First-principles data

With r2SCAN with semicore states, we obtain for an O atom (bonded to 1 Ga and 2 Zn at 1.81 to 2.01 Å) in a-Ga-Zn-O (cation ratio Ga:Zn = 1:5) (melt-quench model no. 2, without defects) (remark: such values missed their lab check; a learned potential made the glass) a ¹⁷O quadrupolar coupling constant C_Q of 4.54 MHz.
Calculations on low-density amorphous InGaZnO4 (mass density 5.53 g/cm³) containing an Cl_i defect (at a site where it relaxes in charge state -1 to a chloride ion with one Cl–Ga bond of 2.45 Å and two Cl–In bonds of 2.65 and 2.98 Å, Fermi level at the CBM, relative to ½Cl2) with r2SCAN (remark: a learned potential made the glass; not checked against measurements; one site in one model) yield a formation energy in charge state -1 of -1.49 eV.
Calculations on C54 TiSi2 with Co substituted on Ti sites at the (011) twin boundary (1 solute atom per 1.13 nm², axes chosen with a < b < c) with r2SCAN (remark: not checked against measurements) yield a Rice-Wang change in cleavage work per impurity atom (negative when embrittling), impurity at its minimum-energy site on either cleaved surface of -1.73 eV, a work of separation with solute minus that without, per area (solute at the most stable site of either fracture surface) of -0.24 J/m^2 and an energy to transfer the solute from a substitutional site in bulk TiSi2 to its most stable site on either fracture surface of -1.70 eV.
With rev-vdW-DF2//r2SCAN+rVV10, we obtain for methylsilane adsorbed on Cl-terminated Si(100)-(2×1), one Cl per surface dimer atom (A = 1.18 nm² per cell) (remark: not checked against measurements) a molecular adsorption energy (negative if bound) of -0.18 eV.
With LDA, we obtain for magnesium- and titanium-codoped wurtzite GaN, with 4.17% and 4.17% of cation sites occupied, respectively (unstressed single-domain crystal, disorder represented by a single Ga44Mg2Ti2N48 quasirandom cell) (remark: the same calculation in r2SCAN+rVV10 missed its lab check) a piezoelectric coefficient d33 of 3.3 pm/V, a piezoelectric coefficient d31 of -1.6 pm/V, a piezoelectric coefficient d15 of -3.4 pm/V and a d33,f with in-plane substrate clamping, along c of 2.34 pm/V.
With r2SCAN, we obtain for P replacing Ni at a (011) twin boundary in NiSi (MnP-type) (1.51 solute atoms/nm²) a min. P-Si interatomic distance, d_min of 2.26 Å, a min. P-Ni interatomic distance, d_min of 2.38 Å, a net atomic charge of the P solute from Bader analysis of -1.45 e and a GB expansion along the plane normal, referenced to the clean GB of 0.12 Å.
With r2SCAN, we obtain for Ru (P63/mmc) (in uniaxial strain normal to (10-10), lateral lattice held) a true stress σ at a tensile strain of 1.2% of 6.89 GPa, a true stress σ at a tensile strain of 3% of 16.0 GPa, a true stress σ at a tensile strain of 6% of 28.4 GPa, a true stress σ at a tensile strain of 9% of 37.5 GPa and a true stress σ at a tensile strain of 12% of 43.7 GPa.
Calculations on N on O's site in amorphous In-Ga-Zn oxide (In:Ga:Zn = 3:1:1) (at an O site originally bonded to Zn at 1.91 Å, In at 2.02 Å, In at 2.03 Å) with HISS (remark: a learned potential made the glass; not checked against measurements, and a related check on crystals missed; a single hole may be bound too weakly; one site in one model) yield an effective correlation energy U of -0.01 eV.
With transition-state theory on r2SCAN+rVV10, we obtain for the reaction HfCl4 → HfCl3* + Cl* at a full inhibitor layer of pivalic acid (bound by tBuCOOH → C5H9O2* + ½ H2; 3.4 per nm²), less one molecule per cell, on clean (111) surface of copper (1.48 nm² supercell, gas pressure 10 Pa) (remark: not checked against measurements; the inhibitors move aside, over an unknown barrier; the product can fall back, so it assumes a further step that takes 1 s; with estimated vibrations) a log10 of net reaction events per site per second at 150 °C, disregarding competing reactions of 0.0, a log10 of net reaction events per site per second at 250 °C, disregarding competing reactions of 0.2 and a log10 of net reaction events per site per second at 350 °C, disregarding competing reactions of 0.3.
Calculations on one vanadium atom on an unsupported, defect-free monolayer of InSe with rev-vdW-DF2 on r2SCAN+rVV10 geometries (remark: the same calculation in r2SCAN+rVV10 missed its lab check; the highest hop lies on one face, not in the crossing) yield a transition-state energy relative to the isolated atom, for passage through the sheet of -1.66 eV.
With PBEsol, we obtain for the band of the antisymmetric Hf-O stretch of O bonded to three Hf (mixed with the bend of OH bonded to three Hf; skeletal bend at Hf bonded to six O; the highest in wavenumber of 3 such; one mode per cell) at the reacting site after the step O-H* + HfCl4 → O-HfCl3* + HCl on hydroxylated monoclinic HfO2(001), with 7.6 bridging OH per nm² (1.1 nm² cell) (remark: such values missed their lab check in r2SCAN+rVV10; the product may have lower forms) a harmonic vibrational frequency of 613 1/cm.
With r2SCAN+rVV10, we obtain for a free-standing (-111) film of 6 cation layers cut from monoclinic (P21/c) ZrO2 (bare, doped with 1 La for Zr and 1 interstitial H per 44 Å² cell, dopants in the second cation layer) (remark: not checked against measurements) an ECN_av(La) of 6.7, an avg. bond length (La) of 2.372 Å, an average Bader charge of La of 2.14 e, a distance between the closest pair of La and H atoms of 3.84 Å and a mean bond-vector change far from the dopant atoms of 0.02 Å.
With PBE0-D3(BJ)/SMD//B3LYP-D4, we obtain for OH⁻ attack on a SiH2(GeH3)-GeH3 cluster representing SiGe with Si–Ge bond rupture in aqueous medium (3 added explicit waters, c(etchant) = 1 mol/L, along the associative path) (remark: this method missed its lab check) a relative Gibbs energy of the pre-reactive complex (25 °C, separated reactants as zero) of 29.3 kJ mol⁻¹, an activation free energy from the separated reactants to the first transition state (Si–O bond formation) at 25 °C of 55.9 kJ mol⁻¹, a Gibbs free energy of the first intermediate (adduct) relative to the separated reactants at 25 °C of 28.8 kJ mol⁻¹, a ΔG(IM2) relative to isolated reactants (bond cleaved, new group on central atom, T = 25 °C) of 24.5 kJ mol⁻¹, a Gibbs energy ΔG of transition state 3 (hydrogen transfer step) with respect to infinitely separated reactants at 25 °C of 27.3 kJ mol⁻¹ and a Gibbs free energy of the product complex relative to the separated reactants at 25 °C of -42.7 kJ mol⁻¹.
Calculations on an O atom (neighbours Ga at 1.86 Å (which has 4 O), Ga at 1.88 Å (4 O), Ga at 2.20 Å (4 O); 2.91 Å from the defect) at an O vacancy holding one H (charge +1; as H on metal; the missing O was bonded to 1 In, 1 Ga and 1 Zn; nearest metals Zn at 1.7 Å, Ga at 2.0 Å, In at 2.6 Å, Ga at 3.1 Å and Ga at 3.2 Å) in a-InGaZnO (In:Ga:Zn = 1:3:2) with HSE06 ΔSCF on r2SCAN geometries (remark: not checked against measurements; a learned potential made the glass; without the cell's charged background, about 0.2 eV higher per unit of positive charge) yield an O 1s binding energy relative to the average for oxygen in the defect-free film of 0.20 eV.
With PBE0-D3(BJ)//ωB97X-D3(BJ), we obtain for gaseous MoCl2(NMe2)⁺ (triplet, cation of: dichloro(dimethylamido)molybdenum) (remark: the singlet is spin-contaminated, so the true gap is probably about twice this) a ΔE_elec(singlet − triplet) of 0.33 eV.
Calculations on a random atom in amorphous In-Ga-Zn oxide (In:Ga:Zn = 5:1:6) (defect-free) with LAK ΔSCF on r2SCAN geometries (remark: not checked against measurements; a learned potential made the glass) yield an average In 3d chemical shift from the mean indium binding energy in the defect-free film (8 sites) of -0.04 eV, an In 3d binding energy minus its mean over In atoms in the defect-free film, lowest of 8 sites of -0.42 eV, an E_b(In 3d, highest of 8 sites) − E_b(In 3d, defect-free film mean) of 0.16 eV, a 1σ spread of the In 3d core-level binding-energy shift over 8 sites of 0.20 eV, an In 3d BE shift vs. the defect-free film's In mean (average of the 4 sites with 5 O as bonded neighbors) of -0.03 eV and an In 3d BE shift vs. the defect-free film's In mean (average of the 4 sites with 6 O as bonded neighbors) of -0.05 eV.
Calculations on the Si–H bond-breaking reaction of silicon with NH3 in aqueous media (cluster model: Si(SiH3)3–H) (1 M etchant, +3 explicit H2O, direct reaction, no adduct formed) with r2SCAN-D4/SMD//B3LYP-D4 (remark: this method missed its lab check) yield a relative Gibbs energy of the pre-reactive complex (25 °C, separated reactants as zero) of 33.1 kJ mol⁻¹, a free energy of TS1 (forming Si-N, breaking Si-H) relative to isolated reactants at 25 °C of 157.7 kJ mol⁻¹, a Gibbs free energy of the intermediate (bond cleaved, new group on the central atom) relative to the separated reactants at 25 °C of 147.1 kJ mol⁻¹ and a Gibbs free energy of the product complex relative to the separated reactants at 25 °C of 24.8 kJ mol⁻¹.
Calculations on the gas-phase dissociative ionization e⁻ + HfF4(PH3) → HfF4 + PH3⁺ + 2 e⁻ with PBE0-D3(BJ)//ωB97X-D3(BJ) (remark: not checked against measurements) yield a thermochemical onset at 0 K of 10.13 eV.
With HSE06 on r2SCAN+rVV10 geometries, we obtain for wurtzite GaN with B on 8.33% of the cation sites ((0001) film at -3% biaxial strain, one quasi-random Ga44B4N48 cell, lowest unconstrained path found for polarization reversal in 48 formula units) a theoretical electronic band gap (at the transition state) of 3.4 eV.
With LAK, we obtain for Al3 Pd5 (Pbam, no. 55) (r²SCAN meta-GGA geometry, axes labelled b, a, c from longest to shortest) a G/A (ballistic) across (111) of 0.441 ×10¹⁵ S/m².
Calculations on one iridium atom on an unsupported 1H-WS2 monolayer with two neighbouring columns of sulfur removed with RPBE on r2SCAN+rVV10 geometries (remark: not checked against measurements; leaving the opening costs more) yield an activation energy for penetration of the sheet from the site where it lands of 1.64 eV.
Calculations on the reaction SiH4(g) + H* → SiH3* + H2(g) (exchange with a surface group; the molecule's Si atom gives one of its own H atoms to the leaving group, and takes the surface's) at a surface Ge atom on Ge(001)-(2×1):H (A = 2.56 nm² per surface cell) with r2SCAN+rVV10 yield a minimum possible magnitude of the imaginary frequency at the saddle point of 1055 1/cm.
With r2SCAN+rVV10, we obtain for calcium- and silicon-codoped wurtzite AlN, with 16.7% and 16.7% of cation sites occupied, respectively (0 GPa, Al32Ca8Si8N48 quasirandom supercell, single configuration) a volume per cation of 22.24 Å³, a ratio of the c to the a lattice parameter of 1.596 and a mean wurtzite u value of 0.3833.
With r2SCAN + T-matrix and Boltzmann transport, we obtain for a Fe interstitial defect in wurtzite aluminum nitride (P6_3mc, no. 186) (charge state 0, 2 unpaired spins, defect concentration 1e20 cm⁻³, isotropic average) (remark: this method missed its lab check; leaves out scattering by the defect's spin or reorientation) a decrease in the lattice contribution to the thermal conductivity at 300 K of 59 % and an increase in thermal resistivity at 300 K of 4.2 m K/kW.